DFT results

Crystal & Space group & System & Functional & Remark & Engineering strain corresponding to the ideal tensile strength [%] \\
\hline
SrF2 & Fm-3m & fluorite-type structure, in tension along [111], other stresses relaxed & r²SCAN & not checked against measurements & 15 \\
hafnium carbide HfC & No. 225 & under [100] uniaxial tensile stress & RPBE & not checked against measurements; in r2SCAN an instability sets in before the peak & 20 \\
BN & No. 194 & layered hexagonal form, [10$\bar{1}$0] tension, lateral stresses zero & rev-vdW-DF2 & not checked against measurements & 17.5 \\
titanium silicide TiSi$_2$ & No. 63 & C49 structure with a < c < b, stretched along [100] under uniaxial stress & RPBE & not checked against measurements; in r2SCAN an instability sets in before the peak & 17.5 \\
vanadium nitride VN & No. 225 & under [111] uniaxial tensile stress & r²SCAN & not checked against measurements; in r2SCAN the structure is unstable, or nearly so, even before it's strained; another distortion may set in much earlier; earlier instabilities weren't tested & 50 \\